DFT results

Crystal, Space group, Case, Theory, Median energy of optical excitations [eV]
K2LiScBr6, I4/m, -, M06, 10.39
AsF3, P63/mmc, -, HSE06+BSE, 5.968
AuCl3, P21/c, +4.5% shear strain between [001] and [010], mBJ, 4.921
YSeCl, Pmmn, -, MS1, 6.794